DFT results

Compound; Case; Method; Remark; Result
layer of surface-bound NH₃ on a (110) slab of tetragonal MoSi₂ terminated by both Mo and Si atoms; simulation cell of 1.25 nm² in the surface plane; harmonic free energies on RPBE//rev-vdW-DF2; "not checked against measurements; rough, and ignores reactions"; "equilibrium coverage at 200 °C and 10 Pa NH₃ 0.0 per nm²; equilibrium coverage at 300 °C and 10 Pa NH₃ 0.0 per nm²; equilibrium coverage at 400 °C and 10 Pa NH₃ 0.0 per nm²"
adsorbed layer of N atoms on Co/Si-terminated CoSi₂(110); simulation cell of 1.21 nm² in the surface plane; harmonic free energies on RPBE//rev-vdW-DF2; "not checked against measurements; rough, and ignores reactions"; "equilibrium coverage at 200 °C and 10 Pa N₂ 0.0 per nm²; equilibrium coverage at 300 °C and 10 Pa N₂ 0.0 per nm²; equilibrium coverage at 400 °C and 10 Pa N₂ 0.0 per nm²"